Calculated properties

compound; symmetry; functional; ΔEf [eV/atom]
Hg4Cd2SeS5; P1; PBEsol; -0.35
Cu2Sr3BaSi4O14; Cm; r2SCAN; -2.82